Calculated properties

ωB97X-D3(BJ) run on gas-phase adduct of RuF5 with HI preceding protonolysis to RuF4I and HF, spin-3/2 state finished: Ru–F distance (bond broken in the reaction) = 1.84 Å, ruthenium-fluorine bond order from Mayer analysis for the bond that the reaction breaks = 0.84, H–I distance (bond broken in the reaction) = 1.61 Å, hydrogen-iodine bond order from Mayer analysis for the bond that the reaction breaks = 0.96, distance between the Ru and I atoms that become bonded in the reaction = 2.78 Å, Mayer bond order (MBO) of the Ru–I bond created during the reaction = 0.62